{"compound": "low-density non-crystalline InGaZnO₄ (mass density 4.75 g/cm³)", "system": "O atom (bonded to 2 In and 1 Ga; 2.77 Å from the defect) at an O vacancy holding two H (charge 0; as two H on metals; the missing O was bonded to 1 In, 1 Ga and 1 Zn; nearest metals Ga at 2.0 Å, Zn at 2.2 Å, In at 2.2 Å, Ga at 3.0 Å and Zn at 3.7 Å)", "method": "r2SCAN", "remark": "such values missed their lab check; a learned potential made the glass", "¹⁷O NMR quadrupolar coupling parameter C_Q [MHz]": 4.45, "quadrupolar asymmetry": 0.26}